rev-vdW-DF2 run on loss of the cyclic C(CH2CH3)CCHCHCH ligand from adsorbed Ru(cyclo-C(CH2CH3)CCHCHCH) to the Ru(10-15) surface, leaving Ru* (remark: this method puts whole depositions too far uphill) finished: reaction energy with each species adsorbed separately = 0.02 eV